Computed values

According to r²SCAN+rVV10, the point defect Ga_Sb in orthorhombic Sb2Se3 (4c Wyckoff site, 5 Se neighbors, mean distance 2.84 Å) has a net atomic charge of Ga from Bader analysis, defect charge state 0 of 1.06 e and a net atomic charge of Ga from Bader analysis, defect charge state -2 of 0.55 e.

At the r²SCAN+rVV10 level, a top Ga atom (originally bonded to 5 F) on GaF3(01-12) at its fivefold site (2.01 nm² cell) shows an atomic charge of Ga from Bader analysis of 2.23 e and a minimum bond length of the Ga atom to the surface of 1.83 Å.

According to DFT (r2SCAN), the point defect Ga_Te in paratellurite (TeO2) has a net atomic charge of Ga from Bader analysis, defect charge state -1 of 1.98 e and a net atomic charge of Ga from Bader analysis, defect charge state -3 of 1.94 e.

According to DFT (r2SCAN), the point defect Ga_Si in 4H-SiC (P6_3mc, hexagonal) (2b site, CN = 4 (C), d_avg = 1.89 Å) has a net atomic charge of Ga from Bader analysis, defect charge state -1 of 1.31 e.

According to r²SCAN+rVV10, a top Ga atom (originally bonded to 3 N and 3 F) carrying 3 CH3 (the surface has 3 F fewer) on GaN(0001), with three F for every four top Ga atoms (surface unit cell of 1.40 nm²) (remark: a state may be metastable; the polar slab has an unscreened field) has an atomic charge of Ga from Bader analysis of 1.46 e, an overall QTAIM (Bader) charge of the ligands of -0.96 e, an outward atomic displacement of Ga of 3.03 Å, a minimum bond length of the Ga atom to the surface of 1.94 Å and a remaining back-bond count of the Ga atom to the surface of 1.

According to DFT (r2SCAN), the point defect Ga_Sn in rutile SnO2 has a net atomic charge of Ga from Bader analysis, defect charge state +1 of 2.04 e and a net atomic charge of Ga from Bader analysis, defect charge state -1 of 2.05 e.

At the DFT (r2SCAN) level, the point defect Ga_Hf in HfZrO4 (P-1, triclinic) (alloy with an ordered atomic arrangement) (remark: this charge state isn't settled) shows a net atomic charge of Ga from Bader analysis, defect charge state +1 of 2.00 e and a net atomic charge of Ga from Bader analysis, defect charge state -3 of 0.99 e.

At the DFT (r2SCAN) level, the point defect Ga_Zn in sphalerite ZnSe shows a net atomic charge of Ga from Bader analysis, defect charge state +1 of 1.12 e.

According to r²SCAN+rVV10, Ga on Al's site in In3AlAs4 (P-43m) (an ordered alloy) has a net atomic charge of Ga from Bader analysis, defect charge state 0 of 0.78 e.

According to r²SCAN+rVV10, a top Ga atom (originally bonded to 3 F and 2 O) carrying 3 CH3COO (the surface has 3 F fewer) on fluorinated β-Ga2O3(010), θ(F) = 11.6 nm⁻² (surface unit cell of 1.37 nm²) (remark: a state may be metastable; the surface is metastable, as it has a lower form) has an atomic charge of Ga from Bader analysis of 2.11 e, an overall QTAIM (Bader) charge of the ligands of -1.91 e, an outward atomic displacement of Ga of 0.22 Å, a minimum bond length of the Ga atom to the surface of 1.88 Å and a remaining back-bond count of the Ga atom to the surface of 3.

According to DFT (r2SCAN), the point defect Ga_Zr in monoclinic ZrO2 (P2_1/c, monoclinic) (remark: this charge state isn't settled) has a net atomic charge of Ga from Bader analysis, defect charge state -2 of 1.85 e.

At the r²SCAN+rVV10 level, a neutral Ga atom on Si's site in hydrogen-terminated 4H-SiC(0001) surface (0.98 nm² surface cell) (remark: a state is metallic, and so sensitive to the k-mesh; charges from the smooth valence density) shows a Bader charge of the Ga atom (in the third atomic layer) of 1.26 e and a Bader charge of the Ga atom (in the fifth atomic layer) of 1.25 e.

At the DFT (r2SCAN) level, the point defect Ga_B in Al7BN8 (Cm, monoclinic) (alloy with an ordered atomic arrangement) (remark: this charge state isn't settled; may be far off, from a poor partition) shows a net atomic charge of Ga from Bader analysis, defect charge state -2 of 1.66 e.

According to DFT (r2SCAN), the point defect Ga_Al in α-AlF3 has a net atomic charge of Ga from Bader analysis, defect charge state 0 of 2.27 e and a net atomic charge of Ga from Bader analysis, defect charge state -2 of 0.95 e.

According to DFT (r2SCAN), the point defect Ga_In in bixbyite In2O3 (site 8a, first coordination shell 6 × O, average site–O distance 2.18 Å) has a net atomic charge of Ga from Bader analysis, defect charge state 0 of 1.99 e.